DFT results

the gas-phase dissociation Y(iPr-fmd)3⁺ → Y(iPr-fmd)2⁺ + iPr-fmd, iPr-fmd: N,N'-diisopropylformamidinato by ωB97M-V//ωB97X-D3(BJ) (remark: not checked against measurements) → ΔE_diss(0 K) 2.53 eV
gas-phase dissociation Te(NH2)(OtBu)⁺ → Te(NH2)⁺ + OtBu by ωB97M-V//ωB97X-D3(BJ) (remark: not checked against measurements; a ground state's spin is unsure) → ΔE_diss(0 K) 2.91 eV